Simulation summary

CoV [Pm-3m] / r2SCAN / density of states N(E) averaged over approximately E_F ± 0.4 eV: 0.677 states/eV per atom / spin polarisation of the electronic states near the Fermi level: 71.25 % / maximum site-projected spin moment: 1.546 μB / orbital part of the moment on the most strongly magnetic element: 0.041 μB
Co3Rh [P6_3/mmc], Fe substitutional on Co (Fe_Co), on 1 of 18 sublattice sites / r2SCAN / density of states N(E) averaged over approximately E_F ± 0.4 eV: 0.815 states/eV per atom / spin polarisation of the electronic states near the Fermi level: -62.54 % / total magnetic moment per cell: 38.77 μB / maximum site-projected spin moment: 2.955 μB
PtTeSe4 [C2/m], Sb substitutional on Se (Sb_Se) (2-fold site), on 1 of 24 sublattice sites / optB88-vdW / density of states N(E) averaged over approximately E_F ± 0.4 eV: 0.362 states/eV per atom
GeSi7 [R-3m] / r2SCAN / density of states N(E) averaged over approximately E_F ± 0.4 eV: 0.429 states/eV per atom
Ag9Cu3Sn4 [Pm], Pb substituting for Sn (site 4 of 4), 1 in 8 / HSE06 (remark: doubtful) / density of states N(E) averaged over approximately E_F ± 0.4 eV: 0.248 states/eV per atom
Y6AsSe5 [C2/m], Cl substitutional on Se (Cl_Se) (site 2 of 3), on 1 of 15 sublattice sites / HSEsol / density of states N(E) averaged over approximately E_F ± 0.4 eV: 0.395 states/eV per atom
Al3GdC3 [P6_3/mmc] / r2SCAN / density of states N(E) averaged over approximately E_F ± 0.4 eV: 0.038 states/eV per atom / spin polarisation of the electronic states near the Fermi level: 70.98 % / maximum site-projected spin moment: 6.780 μB
IrW3Ta4 [Pmmm], Hf substitutional on Ta (Hf_Ta) (next to 8 W), Hf doping level: 4.17% / PBEsol / density of states N(E) averaged over approximately E_F ± 0.4 eV: 0.531 states/eV per atom